Calculated properties

LDA run on Sn-alloyed RP Sr2TiO4 (1 Ti → Sn per 4 f.u.), stress-free, space group P4/m, the ideal Ruddlesden-Popper cell's axes a ≤ b, single domain at 0 K and fixed strain (remark: the same calculation in r2SCAN+rVV10 missed its lab check) finished: average static dielectric constant = 52.1, total (electronic + ionic) dielectric constant along a = 69.5, static relative permittivity along the b axis = 69.5, c-axis static dielectric constant = 17.3
LDA run on rutile TiO2 with 1 Ti replaced by Si in a supercell of 8 formula units, (001) film biaxially strained by -2%, C2/m structure, indexed on the parent rutile cell with a ≤ b, single domain, clamped at constant strain, 0 K (remark: the same calculation in r2SCAN+rVV10 missed its lab check; undoped rutile TiO2 comes out much too soft) finished: average static dielectric constant = 87.3, total (electronic + ionic) out-of-plane dielectric constant = 103, total (electronic + ionic) dielectric constant along a = 79.4, static relative permittivity along the b axis = 79.4, c-axis static dielectric constant = 103
GGA-PBEsol run on perovskite-phase SrHfO3, (001)-oriented film under -3% biaxial strain, space group I4/mcm, pseudocubic axes with a ≤ b, single domain, 0 K, constant strain (remark: not checked against measurements; its symmetry isn't settled) finished: average static dielectric constant = 27.6, total (electronic + ionic) out-of-plane dielectric constant = 30.7, total (electronic + ionic) dielectric constant along a = 26.1, static relative permittivity along the b axis = 26.1, c-axis static dielectric constant = 30.7
LDA run on monoclinic (P21/c) HfO2 with Ba on 3.12% of the cation sites and compensating vacancies on 1.56% of the O sites, clamped to the polar phase's (001) plane at +1% biaxial strain, in its own lowest orientation, one quasi-random Hf31BaO63 cell (remark: not checked against measurements) finished: average clamped static dielectric constant = 18.3, zero-frequency out-of-plane permittivity, strain-clamped, with the long axis along the film normal and an in-plane twofold axis = 15.3, tr(ε_∞)/3 = 4.99, smallest principal component of the clamped static dielectric tensor = 14.9, middle eigenvalue of the static dielectric tensor at fixed strain = 19.9, greatest principal value of the static relative permittivity tensor at zero strain change = 20.1
r²SCAN+rVV10 run on antimony-doped ZrO2, monoclinic P21/c polymorph, 18.8% cation-site substitution, 4.69% of O sites vacant as compensation, zero stress, one Zr26Sb6O61 special quasirandom structure (SQS) finished: average clamped static dielectric constant = 23.0, smallest principal component of the clamped static dielectric tensor = 19.6, middle eigenvalue of the static dielectric tensor at fixed strain = 23.5, greatest principal value of the static relative permittivity tensor at zero strain change = 26.0
GGA-PBEsol run on Sn-doped tetragonal HfO2 (P42/nmc) with 6.25% of the cation sites substituted, on a (111) polar-phase template at +2% epitaxial strain, in its own energetically favored orientation, one Hf30Sn2O64 quasirandom configuration (remark: the same calculation in r2SCAN+rVV10 missed its lab check; the tetragonal cell is distorted, and is tetragonal only on average) finished: average clamped static dielectric constant = 40.6, zero-frequency out-of-plane permittivity, strain-clamped, with the fourfold axis roughly 55° from the film normal = 27.1, smallest principal component of the clamped static dielectric tensor = 18.3, middle eigenvalue of the static dielectric tensor at fixed strain = 33.5, greatest principal value of the static relative permittivity tensor at zero strain change = 70.1
GGA-PBEsol run on rutile TiO2 supercell (12 formula units) containing 1 oxygen vacancy and 1 Mg substituting for Ti, lowest arrangement found, stress-free, space group Pm, the ideal rutile cell's axes a ≤ b, single domain at 0 K and fixed strain (remark: the same calculation in r2SCAN+rVV10 missed its lab check; a very soft mode makes the permittivity uncertain along one axis; the cell is polar, so this may be a frozen ferroelectric's response; undoped rutile TiO2 comes out much too soft) finished: average static dielectric constant = 183, total (electronic + ionic) dielectric constant along a = 118, static relative permittivity along the b axis = 118, c-axis static dielectric constant = 313
HSE run on polar orthorhombic (Pca2_1) Hf0.5Zr0.5O2, W on 12.5% of cation sites, compensating cation vacancies on 6.25% of cation sites, zero stress, one Zr14Hf12W4O64 special quasirandom structure (SQS) (remark: the polar phase is strongly distorted) finished: average clamped static dielectric constant = 27.2, ε_a at fixed strain (static, long axis) = 23.6, ε_22^S (static) = 26.1, static dielectric constant along the polar c axis at fixed strain = 31.9
LDA run on ZrO2 in space group Pca2₁ (No. 29), (011) film, +1% epitaxial strain (remark: not checked against measurements) finished: average clamped static dielectric constant = 25.4, out-of-plane static relative permittivity of the film, strain-clamped = 26.9, tr(ε_∞)/3 = 5.50, ε_a at fixed strain (static, long axis) = 22.1, ε_22^S (static) = 27.6, static dielectric constant along the polar c axis at fixed strain = 26.6
r²SCAN run on Ce-doped tetragonal HfO2 (P42/nmc) with 6.25% of the cation sites substituted, on a (001) polar-phase template at -1% epitaxial strain, in its own energetically favored orientation, one Hf30Ce2O64 quasirandom configuration (remark: the same calculation in r2SCAN+rVV10 missed its lab check) finished: average clamped static dielectric constant = 75.9, static ε^S_33 in the film frame, with the fourfold axis in the film plane = 114.0, smallest principal component of the clamped static dielectric tensor = 18.2, middle eigenvalue of the static dielectric tensor at fixed strain = 94.5, greatest principal value of the static relative permittivity tensor at zero strain change = 115.0
GGA-PBEsol run on monoclinic (P21/c) HfO2 with Gd on 6.25% of the cation sites and compensating vacancies on 1.56% of the O sites, clamped to the polar phase's (001) plane at -1% biaxial strain, in its own lowest orientation, one quasi-random Hf30Gd2O63 cell (remark: not checked against measurements) finished: average clamped static dielectric constant = 17.5, zero-frequency out-of-plane permittivity, strain-clamped, with the long axis along the film normal and an in-plane twofold axis = 15.2, tr(ε_∞)/3 = 4.91, smallest principal component of the clamped static dielectric tensor = 14.9, middle eigenvalue of the static dielectric tensor at fixed strain = 18.5, greatest principal value of the static relative permittivity tensor at zero strain change = 19.2
GGA-PBEsol run on polar Pca2₁ Hf0.5Zr0.5O2 containing Ga on 6.25% of cation sites together with compensating O-site vacancies on 1.56% of O sites, (111) film, 0% epitaxial strain, one Hf15Zr15Ga2O63 SQS supercell (remark: not checked against measurements) finished: average clamped static dielectric constant = 25.8, out-of-plane static relative permittivity of the film, strain-clamped = 26.7, tr(ε_∞)/3 = 5.26, ε_a at fixed strain (static, long axis) = 21.4, ε_22^S (static) = 26.8, static dielectric constant along the polar c axis at fixed strain = 29.0
r²SCAN+rVV10 with PBEsol's Born charges and ε∞ run on rutile TiO2 supercell (8 formula units) containing 1 oxygen vacancy and 2 Ga substituting for Ti, single-domain (110) thin film coherent with IrO2, at 0 K and constant strain, energetically preferred among sampled configurations, P1 structure, axes a ≤ b of the rutile parent cell (remark: this method missed its lab check; for one orientation of the dopants; the cell is polar, so this may be a frozen ferroelectric's response; undoped rutile TiO2 comes out much too soft) finished: average static dielectric constant = 80.0, total (electronic + ionic) out-of-plane dielectric constant = 77.4, total (electronic + ionic) dielectric constant along a = 54.4, static relative permittivity along the b axis = 74.4, c-axis static dielectric constant = 111
LDA run on Si-doped tetragonal ZrO2 (P42/nmc) with 6.25% of the cation sites substituted, on a (111) polar-phase template at +1% epitaxial strain, in its own energetically favored orientation, one Zr30Si2O64 quasirandom configuration (remark: the same calculation in r2SCAN+rVV10 missed its lab check) finished: average clamped static dielectric constant = 38.0, zero-frequency out-of-plane permittivity, strain-clamped, with the fourfold axis roughly 55° from the film normal = 28.4, smallest principal component of the clamped static dielectric tensor = 24.3, middle eigenvalue of the static dielectric tensor at fixed strain = 35.2, greatest principal value of the static relative permittivity tensor at zero strain change = 54.3
r²SCAN+rVV10 run on tetragonal (P42/nmc) HfO2 co-doped with Gd on 6.25% and Si on 3.12% of the cation sites, with compensating vacancies on 1.56% of the O sites, zero stress, one Hf29Gd2SiO63 special quasirandom structure (SQS) (remark: this method missed its lab check; the tetragonal cell is distorted, and is tetragonal only on average; the cell is held, and may deform if free; the atoms moved further after the cell was relaxed, which leaves some stress) finished: average clamped static dielectric constant = 33.7, smallest principal component of the clamped static dielectric tensor = 22.3, middle eigenvalue of the static dielectric tensor at fixed strain = 34.0, greatest principal value of the static relative permittivity tensor at zero strain change = 44.7
r²SCAN+rVV10 run on Hf0.5Zr0.5O2 with the monoclinic P21/c structure and dual cation substitution by Ca (6.25%) and Nb (12.5%), zero stress, one Hf13Zr13Nb4Ca2O64 special quasirandom structure (SQS) finished: average clamped static dielectric constant = 19.8, smallest principal component of the clamped static dielectric tensor = 15.9, middle eigenvalue of the static dielectric tensor at fixed strain = 20.9, greatest principal value of the static relative permittivity tensor at zero strain change = 22.6
LDA run on Ca-doped tetragonal (P42/nmc) Hf0.5Zr0.5O2 with Ca on 3.12% of cation sites and compensating vacancies on 1.56% of O sites, on a (111) polar-phase template at -3% epitaxial strain, in its own energetically favored orientation, one Zr16Hf15CaO63 quasirandom configuration (remark: the same calculation in r2SCAN+rVV10 missed its lab check; the tetragonal cell is distorted, and is tetragonal only on average) finished: average clamped static dielectric constant = 22.5, zero-frequency out-of-plane permittivity, strain-clamped, with the fourfold axis roughly 55° from the film normal = 20.8, smallest principal component of the clamped static dielectric tensor = 17.2, middle eigenvalue of the static dielectric tensor at fixed strain = 23.4, greatest principal value of the static relative permittivity tensor at zero strain change = 26.8
HSE run on tetragonal ZrO2:Sr,Mo (P42/nmc, 3.12% Sr and 3.12% Mo relative to all cations), zero stress, one Zr30SrMoO64 special quasirandom structure (SQS) (remark: the same calculation in r2SCAN+rVV10 missed its lab check) finished: average clamped static dielectric constant = 43.5, smallest principal component of the clamped static dielectric tensor = 20.7, middle eigenvalue of the static dielectric tensor at fixed strain = 50.9, greatest principal value of the static relative permittivity tensor at zero strain change = 58.8
HSE run on tetragonal HfO2:Si,Sn (P42/nmc, 3.12% Si and 3.12% Sn relative to all cations), zero stress, one Hf30SiSnO64 special quasirandom structure (SQS) (remark: the same calculation in r2SCAN+rVV10 missed its lab check; the tetragonal cell is distorted, and is tetragonal only on average) finished: average clamped static dielectric constant = 28.9, smallest principal component of the clamped static dielectric tensor = 18.2, middle eigenvalue of the static dielectric tensor at fixed strain = 30.8, greatest principal value of the static relative permittivity tensor at zero strain change = 37.6
r²SCAN+rVV10 with PBEsol's Born charges and ε∞ run on Mg/Ta co-substituted rutile TiO2 (2 Mg and 4 Ta per 12 f.u., each replacing one Ti), lowest arrangement found, stress-free, space group Cmmm, the ideal rutile cell's axes a ≤ b, single domain at 0 K and fixed strain (remark: this method missed its lab check; undoped rutile TiO2 comes out much too soft) finished: average static dielectric constant = 117, total (electronic + ionic) dielectric constant along a = 124, static relative permittivity along the b axis = 124, c-axis static dielectric constant = 101
LDA run on rutile-type TiO2 with 1 substitutional Gd on the Ti sublattice and 1 interstitial H per 8-formula-unit cell, minimum-energy configuration among those tried, relaxed to σ = 0, SG P1, ideal rutile axes a ≤ b, one domain, 0 K, constant strain (remark: the same calculation in r2SCAN+rVV10 missed its lab check; the cell is polar, so this may be a frozen ferroelectric's response; undoped rutile TiO2 comes out much too soft) finished: average static dielectric constant = 59.2, total (electronic + ionic) dielectric constant along a = 50.9, static relative permittivity along the b axis = 57.4, c-axis static dielectric constant = 69.3
r²SCAN run on polar orthorhombic (Pca2_1) Hf0.5Zr0.5O2, Mo on 12.5% of cation sites, compensating cation vacancies on 6.25% of cation sites, zero stress, one Zr14Hf12Mo4O64 special quasirandom structure (SQS) (remark: the polar phase is strongly distorted) finished: average clamped static dielectric constant = 28.6, ε_a at fixed strain (static, long axis) = 24.2, ε_22^S (static) = 28.1, static dielectric constant along the polar c axis at fixed strain = 33.4
LDA run on Ce-doped tetragonal Hf0.5Zr0.5O2 (P42/nmc) with 12.5% of the cation sites substituted, on a (111) polar-phase template at 0% epitaxial strain, in its own energetically favored orientation, one Hf14Zr14Ce4O64 quasirandom configuration (remark: the same calculation in r2SCAN+rVV10 missed its lab check) finished: average clamped static dielectric constant = 44.5, zero-frequency out-of-plane permittivity, strain-clamped, with the fourfold axis roughly 55° from the film normal = 43.8, smallest principal component of the clamped static dielectric tensor = 23.1, middle eigenvalue of the static dielectric tensor at fixed strain = 49.6, greatest principal value of the static relative permittivity tensor at zero strain change = 61.0
GGA-PBEsol run on polar orthorhombic (Pca21) Hf0.5Zr0.5O2 with Al on 12.5% of the cation sites, Ce on 6.25% of the cation sites and compensating vacancies on 3.12% of the O sites, stress-free, one quasi-random Hf13Zr13Al4Ce2O62 cell finished: average clamped static dielectric constant = 28.3, ε_a at fixed strain (static, long axis) = 22.9, ε_22^S (static) = 27.0, static dielectric constant along the polar c axis at fixed strain = 35.0